Simulation summary

Within LAK, a C_N center (next to 1 Ge and 2 Si) in GeSi5N8 (I-4, No. 82) (1 in 16) is found to have a total magnetization of the cell of 1 μB and a highest spin moment of any atom of 0.405 μB. Within WC, a Ge_N center (next to 3 Zr) in Zr3Si3N8 (R3, No. 146) (1 in 16) is found to have a total magnetization of the cell of 0.965 μB and a highest spin moment of any atom of 0.099 μB. A P_S center in CsLaS2 (R-3m, No. 166) (1 in 14) was studied in LAK, where its total magnetization of the cell equals 1 μB and its highest spin moment of any atom equals 0.326 μB. A V_Ge⁰ center (4-fold site) in Ge3Si3N8 (R-3m, No. 166) (28-atom cell) was studied in DFT (PBE) (remark: doubtful), where its total magnetization of the cell equals 0.000 μB. A V_P⁰ center in marcasite ruthenium diphosphide (24-atom cell) was studied in vdW-DF2 (remark: doubtful), where its total magnetization of the cell equals 0.003 μB and its highest spin moment of any atom equals 0.001 μB. A Cd_Al center in Cu2GaAlO4 (C2/m, No. 12) (under +2.4% of biaxial strain in the (10-10) plane, 1 in 4) was studied in PW91 (remark: doubtful: a missing or small moment may come from starting with too little spin, or none), where its total magnetization of the cell equals 0.000 μB and its highest spin moment of any atom equals 0.000 μB. Within DFT (r2SCAN), a Ni_Co center in cobalt triantimonide skutterudite (12.5% Ni) (remark: doubtful) is found to have a total magnetization of the cell of 0.488 μB and a highest spin moment of any atom of 0.141 μB. Within PW91, Sr substituting for Y in YNbO4 (P21) (1 in 4) is found to have a total magnetization of the cell of 0.978 μB and a highest spin moment of any atom of 0.217 μB. Within hybrid DFT (HSE06), a Fe_Ga center in 2H-gallium arsenide (1 in 18) is found to have a total magnetization of the cell of 1 μB and a highest spin moment of any atom of 2.157 μB. Within DFT (PBEsol), H substituting for F in VF2 (P42/mnm) (under +0.5% of biaxial strain in the (001) plane, 1 in 16) is found to have a total magnetization of the cell of 24 μB and a highest spin moment of any atom of 2.583 μB. Within PBE+U, F substituting for O in TiO2 (Fd-3m) (6.25% F) (remark: doubtful) is found to have a total magnetization of the cell of 0.001 μB and a highest spin moment of any atom of 0.000 μB. A Mn_Si center in Ge3Si (P-1, No. 2) (1 in 8) was studied in DFT (r2SCAN), where its total magnetization of the cell equals 3.001 μB and its highest spin moment of any atom equals 3.633 μB. A neutral Ga vacancy (site 5 of 5) in Ga5As3Sb2 (Cm) (30-atom cell) was studied in DFT (r2SCAN) (remark: doubtful), where its total magnetization of the cell equals 0.334 μB and its highest spin moment of any atom equals 0.045 μB. Within DFT (r2SCAN), a C_i⁰ center in GeSiC2 (R3m, No. 160) (28-atom cell) is found to have a total magnetization of the cell of 2 μB and a highest spin moment of any atom of 0.258 μB. N substituting for O in ZnO (Imm2) (under -4.5% of biaxial strain in the (110) plane, 25% N) was studied in mBJ (remark: doubtful), where its total magnetization of the cell equals 1 μB. Within DFT (PBE), a F_O center in hafnia (P42/nmc, No. 137) (under -3% of biaxial strain in the (001) plane, 12.5% F) (remark: doubtful) is found to have a total magnetization of the cell of 0.254 μB and a highest spin moment of any atom of 0.026 μB. Within PBE+D3, S substituting for Cl in matlockite-type BaFCl (P4/nmm) (1 in 8) is found to have a total magnetization of the cell of 1 μB and a highest spin moment of any atom of 0.949 μB. Within DFT (r2SCAN), a V_P⁰ center in boron phosphide (I-4m2, No. 119) (under +1.6% of biaxial strain in the (001) plane, 32-atom cell) is found to have a total magnetization of the cell of 1 μB and a highest spin moment of any atom of 0.098 μB. Within DFT (r2SCAN), a Br_Se center in GeSiS2Se2 (P1, No. 1) (1 in 12) is found to have a total magnetization of the cell of 1 μB and a highest spin moment of any atom of 0.243 μB. Within DFT-LDA, a V_Al⁰ center (next to 2 As and 2 P) in Al4PAs3 (Amm2, No. 38) (32-atom cell) (remark: doubtful) is found to have a total magnetization of the cell of 0.438 μB and a highest spin moment of any atom of 0.128 μB. Within DFT (r2SCAN), a N_C center (site 1 of 4) in 8H-silicon carbide (12.5% N) (remark: doubtful) is found to have a total magnetization of the cell of 0.337 μB and a highest spin moment of any atom of 0.043 μB. Within PBE+D3(BJ), a C_N center (site 4 of 4) in α-silicon nitride (1 in 16) is found to have a total magnetization of the cell of 1 μB and a highest spin moment of any atom of 0.823 μB. A V_Li⁰ center in rhombohedral lithium niobate (R3c, No. 161) (40-atom cell) was studied in DFT (PBE), where its total magnetization of the cell equals 1 μB and its highest spin moment of any atom equals 0.096 μB. Within DFT (PBEsol), a V_Al⁰ center in α-lithium aluminum oxide (52-atom cell) is found to have a total magnetization of the cell of 3 μB and a highest spin moment of any atom of 0.318 μB. Within DFT (PBE), a V_Fe⁰ center in R-phase bismuth ferrite (30-atom cell) is found to have a total magnetization of the cell of 0.000 μB and a highest spin moment of any atom of 3.546 μB. A Hg_In center (site 2 of 3) in In3Al2As5 (R3m, No. 160) (1 in 12) was studied in DFT (r2SCAN) (remark: doubtful: the moment doesn't fit the electron count, so bands are partly filled on this k-mesh), where its total magnetization of the cell equals 0.556 μB and its highest spin moment of any atom equals 0.071 μB. Within revPBE, a V_Zn⁰ center in CdMgZn2Se2Te2 (Cmm2, No. 35) (32-atom cell) (remark: doubtful) is found to have a total magnetization of the cell of 0.492 μB and a highest spin moment of any atom of 0.033 μB. Al substituting for Ge in β-Ge3N4 (P63/m) (1 in 12) was studied in DFT (PBEsol) (remark: doubtful: the moment doesn't fit the electron count, so bands are partly filled on this k-mesh), where its total magnetization of the cell equals 0.826 μB and its highest spin moment of any atom equals 0.154 μB. A Pb_In center in indium phosphide (1 in 27) was studied in RPBE (remark: doubtful), where its total magnetization of the cell equals 0.498 μB and its highest spin moment of any atom equals 0.070 μB. Within DFT (PBEsol), a P_Se center in a sheet of Al2TeSe (1 in 9) is found to have a total magnetization of the cell of 1 μB and a highest spin moment of any atom of 0.177 μB. Within rev-vdW-DF2, an As_Se center (site 3 of 3) in W2SSe3 (P3m1, No. 156) (8.33% As) (remark: doubtful: the moment doesn't fit the electron count, so bands are partly filled on this k-mesh) is found to have a total magnetization of the cell of 0.591 μB and a highest spin moment of any atom of 0.072 μB. A V_Ge⁰ center (site 1 of 2) in HfZrGe2O8 (I-4, No. 82) (24-atom cell) was studied in DFT (r2SCAN), where its total magnetization of the cell equals 4 μB and its highest spin moment of any atom equals 0.759 μB.